DFT results

| formula | space group | system | theory | remark | result |
|---|---|---|---|---|---|
| monoclinic vanadium bromide VBr2 | C2/m | - | optB88-vdW//rev-vdW-DF2 | not checked against measurements; open d shells are described poorly without a U | Gibbs energy of formation, harmonic approximation, 200 °C, Br2 pressure 1 bar, from solid V -0.884 eV/atom; Gibbs energy of formation, harmonic approximation, 300 °C, Br2 pressure 1 bar, from solid V -0.829 eV/atom; Gibbs energy of formation, harmonic approximation, 400 °C, Br2 pressure 1 bar, from solid V -0.775 eV/atom |
| gas-phase ion-pair formation e⁻ + 1-C4F8 → CF2CFCF2CF2⁺ + F⁻ + e⁻ | - | parent molecule: octafluoro-1-butene | PBE0-D3(BJ)//ωB97X-D3(BJ) | not checked against measurements | thermochemical onset at 0 K 10.53 eV |
| cubic Pt | Fm-3m | cleavage on the (110) plane, split where the atomic layer spacing is 1.39 Å | PBEsol on rescaled r2SCAN geometries | not checked against measurements | relaxed cleavage energy (sum over both faces, 1×1 cell) 4.62 J/m2; unrelaxed cleavage energy (total for both faces) 4.92 J/m2; σ_max of the rigid traction–separation curve (estimated at the r²SCAN peak position) 30.9 GPa |
| orthorhombic rhodium silicide RhSi | Pnma | free-standing 0.32 nm thick (001) film, 4 atomic planes, Si termination top and bottom, bulk-truncated d12(Si–Rh) = 0.93 Å, 300 K, I ∥ [010] | PBEsol on rescaled r2SCAN geometries | not checked against measurements; the relaxation wasn't fully converged; functionals differ widely on its moments | ballistic-limit G/W 5.48 G₀/nm; ballistic conductance per unit cross-sectional area 1.34 ×10¹⁵ S/m²; ratio of ballistic conductance per cross-sectional area to that of the bulk 3.50; σ/σ_bulk (same constant τ) 2.23 |
| Ge in place of one Si atom 3.1 Å below the Si-terminated PtSi(011) surface | - | axes b < a < c | RPBE on rescaled rev-vdW-DF2 geometries | the same calculation in rev-vdW-DF2 missed its lab check on pure metals | E_f(Ge_Si) with respect to solid Ge and Si 0.58 eV; energy change on moving the impurity to this site from an equivalent site 5.1 Å below the surface 0.09 eV |
| non-crystalline Ta2O5 with 4.7 surface OH groups per square nanometer | - | reaction O-H* + Hf(OtBu)4 → O-Hf(OtBu)3* + tBuOH (Hf(OtBu)4 = tetrakis(tert-butoxo)hafnium), lateral cell area 1.27 nm², under 10 Pa of gas | transition-state theory on r2SCAN+rVV10 | this method missed its lab check on sticking probabilities; a higher saddle may lie on the way; a lower path may exist; crowded by its periodic images; one patch of a glass that a learned potential made; the slab has a lower form | log₁₀ of the net reaction rate per surface site (s⁻¹) at 150 °C, side reactions ignored 4.1; log₁₀ of the net reaction rate per surface site (s⁻¹) at 250 °C, side reactions ignored 4.0; log₁₀ of the net reaction rate per surface site (s⁻¹) at 350 °C, side reactions ignored 4.0; log₁₀ of the net reaction rate per surface site (s⁻¹) at 450 °C, side reactions ignored 4.0 |
| hexagonal intermetallic YRh3 | P6_3/mmc | cell and coordinates from the r²SCAN meta-GGA | HSE06 + Boltzmann transport with a constant mean free path | not checked against measurements | transverse orbital magnetoresistance Δρ/ρ at Bλ = 100 T nm (averaged over three axes) 3.6 %; transverse orbital magnetoresistance Δρ/ρ at Bλ = 1000 T nm (averaged over three axes) 66 %; longitudinal orbital magnetoresistance Δρ/ρ at Bℓ = 100 T nm, averaged over three axes 1.3 %; longitudinal orbital magnetoresistance Δρ/ρ at Bℓ = 1000 T nm, averaged over three axes 16 % |
| amorphous InGaZnO4 (cooled at 3 K/ps) | - | Ga atom (bonded to 5 O at 1.89 to 1.99 Å), defect-free, quenched sample 8 | r2SCAN with semicore states | such values missed their lab check; a learned potential made the glass | C_Q (e²qQ/h) of ⁷¹Ga 4.1 MHz |
| H-terminated 4H-SiC(0001) (one H per surface Si) | - | surface Si atom (bonded to 3 C, and to F of the adsorbate; 0.1 Å below the adsorbate-free surface's top heavy atom) beside reacted XeF2 (split into Xe (with no bond to the surface), HF (with H from the slab, with no bond to the surface) and F (on Si)), surface coverage 1.02 nm⁻² | r2SCAN on r2SCAN+rVV10 geometries | other products may be lower | Bader charge on Si in the ground state 2.90 e; Bader charge of Si with the core hole (hole charge included) 2.11 e |
| gas-phase reaction TiPhCl3 → TiCl3 + Ph | - | - | a collision-limit estimate on PBE0-D3(BJ) | not checked against measurements | upper bound on log10(k∞/s⁻¹) at 200 °C -8.7; upper bound on log10(k∞/s⁻¹) at 300 °C -3.9; upper bound on log10(k∞/s⁻¹) at 400 °C -0.5 |
| transition state of the gas-phase reaction MoO2Br2 + SiH(OSiH3)3 → MoH(O)(OSi(OSiH3)3)Br2 | - | singlet path; second reactant: a molecular model of a hydride; surface modeled: silica | ωB97X-D3(BJ) | - | bond-breaking Si···H distance 1.69 Å; bond order (Mayer) of the Si–H bond undergoing cleavage 0.36; Mo-H distance (forming bond) 1.78 Å; Mayer bond order (MBO) of the Mo–H bond being formed 0.54; Si-O distance (forming bond) 1.97 Å; Mayer bond order (MBO) of the Si–O bond being formed 0.53 |
| F atom adsorbed on the clean Al(111) surface | - | coverage of 0.91 nm⁻² | r2SCAN+rVV10 | some Bader basins are ill defined | adsorbate charge state from Bader charge analysis (net charge, electron gain negative) -0.91 e |
| H2O on the Si-terminated (021) facet of TiSi2 in the C49 structure (axis convention a < c < b) | - | - | rev-vdW-DF2 | this method missed its lab check | adsorbate binding energy (negative = attractive) -0.40 eV |
| amorphous SiO2 surface carrying 4.1 × 10¹⁴ OH/cm² | - | band of the skeletal bend at Hf bonded to three N and O (mixed with the skeletal bend at N bonded to two C and Hf; torsion of CH3 bonded to N; one mode per cell) at the reacting site after the step O-H* + Hf(NEtMe)4 → O-Hf(NEtMe)3* + HNEtMe, slab model with a cell area of 1.5 nm² | r2SCAN+rVV10 | one small patch, and a learned potential made the glass; the product may have lower forms; less sure, as it couples to atoms that were held | proportion of the band due to the named motion 22 % |
| amorphous In-Ga-Zn-O (In:Ga:Zn = 10:1:1) | - | In atom (neighbours O at 2.06, 2.11, 2.12, 2.16 and 2.28 Å; nearest metal In at 3.09 Å), pristine, quenched model 1 | r2SCAN meta-GGA | not checked against measurements; a learned potential made the glass | initial-state In 1s core-level binding energy shift relative to the In average in the defect-free film 0.06 eV |
| aluminum nitride AlN | - | Mg interstitial migration, path: the lowest for long-range travel within one plane, charge +2 | GGA-PBEsol | a rival form or path lies close; not checked against measurements | ΔP_min, lowest principal value of the transition-state elastic dipole tensor less the orientational average of the ground-state one (P > 0 for expansion) -1.0 eV; intermediate principal value of the saddle-point elastic dipole tensor relative to the orientation-averaged ground state (positive = expansive) 1.3 eV; largest principal value of the saddle-point elastic dipole tensor relative to the orientationally averaged ground-state dipole tensor (positive for lattice expansion) 4.7 eV |
| zinc-blende SiGe | - | Co interstitial, alloy with ordered site occupancies, in the most stable geometry found along its diffusion pathway | HSE06 hybrid DFT | a rival form or path lies close; not checked against measurements | relaxation volume in charge state +1 with the Fermi level at the valence band maximum 5.8 Å³; defect relaxation volume in charge state +1 at EF = E_CBM 3.0 Å³ |
| clean Si(001)-2×1, strained by +3.0% in its plane | - | reaction SiH3CH3(g) → SiH2CH3* + H* (dissociative adsorption) at the two atoms of one dimer (bare Si and bare Si), 2.51 nm² cell | transition-state theory on HSE06-D3(BJ)//r2SCAN+rVV10 | r2SCAN+rVV10 missed its lab check on barriers | log10(k/s⁻¹) from the adsorbed state at 800 °C 11.1; log10(k/s⁻¹) from the adsorbed state at 1000 °C 11.3 |
| cubic Ir | Fm-3m | randomly placed interstitial H atoms, defect-to-lattice-site ratio 5.8:100 | GGA-PBEsol | - | RMS atomic displacement from lattice sites 0.03 Å; largest principal strain against the perfect crystal at equal volume (in any cell, uncertain by up to 2 points) 0.1 %; average number of Ir neighbors per interstitial atom 6 |
| amorphous In-Ga-Zn oxide (In:Ga:Zn = 3:2:1) | - | O atom (bonded to 3 In at 2.00 to 2.16 Å) (the higher in coupling of 2 such), defect-free, quenched sample 1 | r2SCAN with semicore states | such values missed their lab check; a learned potential made the glass | ¹⁷O QCC (C_Q) 5.27 MHz |
| orthorhombic copper tin telluride Cu2SnTe3 | Imm2 | at the r2SCAN equilibrium geometry, lattice constants ordered a < c < b | r2SCAN+SOC | without dispersion, so weakly bound layers or chains may lie too far apart; its Fermi surface is small, so slight doping could change this greatly; it has a gap, or nearly one, in some functional, so may be no metal | Sharvin conductance per unit area through the (001) plane 0.0299 ×10¹⁵ S/m²; Sharvin conductance per unit area through the (100) plane 0.0384 ×10¹⁵ S/m²; Sharvin conductance per unit area through the (010) plane 0.0268 ×10¹⁵ S/m²; Sharvin conductance per unit area through the (110) plane 0.0373 ×10¹⁵ S/m²; Sharvin conductance per unit area through the (101) plane 0.0384 ×10¹⁵ S/m²; Sharvin conductance per unit area through the (011) plane 0.0311 ×10¹⁵ S/m² |
| dissociation of SiH(OSiH3) into Si(OSiH3) and H in the gas phase | - | - | CCSD(T)//ωB97X-D3(BJ) | not checked against measurements | bond dissociation energy at 0 K 3.15 eV |
| an isolated pair of neutral Li and Pt atoms | - | lowest electronic state found | scalar-relativistic r2SCAN | - | highest occupied molecular orbital energy at a separation of 0.125 Å -3.02 eV; highest occupied molecular orbital energy at a separation of 0.15 Å -3.05 eV; highest occupied molecular orbital energy at a separation of 0.2 Å -3.09 eV; highest occupied molecular orbital energy at a separation of 0.25 Å -3.11 eV; highest occupied molecular orbital energy at a separation of 0.3 Å -3.16 eV; highest occupied molecular orbital energy at a separation of 0.35 Å -3.24 eV |
| tetragonal GeSi3 | P-4m2 | La on the Ge site, alloy with an ordered atomic arrangement | G₀W₀@r2SCAN + r2SCAN relaxation energies | less sure for a partly filled d or f shell; a charge may not be stable; not converged with the cell's size; not checked against measurements | (+1/0) CTL above the VBM 0.52 eV; (0/−1) CTL above the VBM 0.54 eV |
| thermal ALD of CuAl2 on Al-terminated θ-CuAl2(001) from [Cu(Me-amd)]2, then Al(CH3)3, then H2 | - | doses: 10 Pa for 2 s then 100 Pa for 10 s then 100 Pa for 10 s, with 5 s purges, Me-amd: N,N'-dimethylacetamidinate | a mean-field microkinetic model on rev-vdW-DF2 (worse than guessing on published processes) | this model missed its lab check; growth from the precursor alone may be false; the precursor already loosens a ligand as it lands; the model has no sink for the precursor's carbon, so any that stays limits growth; saturation is unsure, as dense layers rebuild the surface; no growth of CuAl2, with solid AlN favoured; that may be false, as this functional puts deposition too far uphill; not yet steady | net growth per cycle (GPC) of Al at 100 °C 0.00 atoms/nm²; net growth per cycle (GPC) of Cu at 100 °C 0.00 atoms/nm²; net growth per cycle (GPC) of Al at 300 °C 0.076 atoms/nm²; net growth per cycle (GPC) of Cu at 300 °C 0.15 atoms/nm² |
| bare monoclinic HfO2(-111) | - | surface Hf atom (bonded to 5 O, and to F of the adsorbate; 1.2 Å below the adsorbate-free surface's top heavy atom) beside reacted WF6 (split into F5W (on Hf and O) and F (on Hf)), coverage 0.76 per nm² | HSE06 ΔSCF on r2SCAN+rVV10 geometries | its lab check passed, but had no case like this; other products may be lower; less sure for a transition metal in a compound | EB(Hf 4f7/2) − EB(substrate Hf 4f7/2) 0.46 eV |
| cubic Ag | Fm-3m | free-standing 1.03 nm diameter [110] nanowire, 14 atoms/cell | PBEsol on rescaled r2SCAN geometries | - | density of states at the Fermi level 0.256 states/(eV atom) |
| gas-phase reaction HfCp2Me2 + NH3 → HfCpMe2(NH2) + CpH | - | - | transition-state theory on r2SCAN-D4//PBE0-D3(BJ) | not checked against measurements; the barrier from the reactants' complex may be much higher | decadic logarithm of the rate per molecule (s⁻¹) at T = 200 °C with 100 Pa of the co-reactant -10.8; decadic logarithm of the rate per molecule (s⁻¹) at T = 300 °C with 100 Pa of the co-reactant -8.4; decadic logarithm of the rate per molecule (s⁻¹) at T = 400 °C with 100 Pa of the co-reactant -6.7 |
| second transition state in the aqueous cleavage of the Si-O bond of Si(OSiH3)2(NH2)-OSiH3 (a cluster model of silicon oxynitride) by OH⁻ | - | 3 further explicit waters, etchant at 1 mol/L, associative path; at this point: Si-O breaks | ωB97M-V/SMD//B3LYP-D4 | - | Wiberg bond index of the Si–O bond to the leaving group 0.17; net atomic charge of the silicon centre from intrinsic atomic orbitals 1.84 e; net atomic charge of the leaving O from IAO population analysis -1.03 e |
| Zn/Mo co-substituted wurtzite AlN with cation-site fractions of 6.25% Zn and 2.08% Mo | - | zero stress, one Al44Zn3MoN48 special quasirandom structure (SQS) | HSE06 hybrid DFT | the same calculation in r2SCAN+rVV10 missed its lab check | k_t² 6.7 % |
| gaseous TiF2(NMe2) | - | name: (dimethylamido)difluorotitanium | ωB97M-V//ωB97X-D3(BJ) | a ground state's spin is unsure | anion energy change on optimisation from the neutral molecule's geometry -0.07 eV |
| Si–N scission of a water-solvated silicon nitride cluster (Si(NH2)(OH)2-N(SiH3)2) by HF in combination with the H3O⁺ cation | - | microsolvated by 3 additional H2O, c(preassociated etchant) = 1 mol/L, associative path | r2SCAN-D4/SMD//B3LYP-D4 | this method missed its lab check; probably overstates the barrier, as another protonated group would leave first; ωB97M-V's Si-N barriers are far below those from measured etch rates | ΔG‡ at 25 °C (maximum rise in G from the reactants or any prior minimum) 23.3 kJ/mol; decadic logarithm of the Eyring–Polanyi rate per bond in s⁻¹ at 25 °C with the pre-formed etchant complex at 1 mol dm⁻³ 8.7 |